Simulation summary

Within DFT-r2SCAN, an O atom (bonded to 1 In and 2 Ga; 2.74 Å from the defect) at interstitial H (charge -1; as a hydroxyl; nearest metals Zn at 2.5 Å, In at 2.6 Å, Zn at 2.6 Å, In at 3.0 Å and Zn at 3.0 Å) in InGaZnO4 in a low-density amorphous state at 4.75 g/cm³ (remark: such values missed their lab check; a learned potential made the glass; it may ionize in a larger cell; metals trap two of the electrons, and in HSE06 such forms are almost never as stable as charge +1) is found to have a quadrupole coupling C_Q of ¹⁷O of 4.80 MHz and a field-gradient asymmetry η of 0.61.